According to r²SCAN, the neutral Mn vacancy in tetragonal Mg2MnIr5B2 (P4/mbm) (manganese chemical potential at its upper limit) has an E_f of 2.7 eV.
At the r²SCAN level, a trigonal BaY6Si3B6O24F2(02-21) slab (P3m1) (remark: may be polar) shows a specific surface energy of 1.5 J/m^2.
At the r²SCAN level, rhombohedral Ba4MnRe2O12 (R-3m) shows a ρ of 7.31 g/cm3, a decomposition energy ΔE_d (compound minus competing phases) of -25 meV/atom and an atomization energy per atom of 5.75 eV per atom.
At the BEEF-vdW, on RPBE's structures level, the (111) surface of IrSn2 (Fm-3m) shows a BEEF-vdW hydrogen adsorption energy E_ads of -0.12 eV, an adsorption energy ΔE_ads of CO calculated with the BEEF-vdW functional of -1.20 eV and a ΔΔE_ads(H − CO) from DFT with BEEF-vdW of 1.08 eV.
According to HSE06, monoclinic Pb3V2O8 (P21/c) has a theoretical energy gap of 4.2 eV.
At the r2SCAN+rVV10 level, monoclinic CuNb2Te4 (P21/m) shows a K_0 of 64 GPa.
According to r²SCAN, monoclinic Hg12Cd11VO24 (C2/m) (remark: the magnetic order is undecided) has a magnetic moment per atom of 0.0 μ_B/atom.
At the r²SCAN level, a rhombohedral Gd15Cu16ScO48(11-20) slab (R3) (remark: may be polar) shows a specific surface energy of 1.2 J/m^2.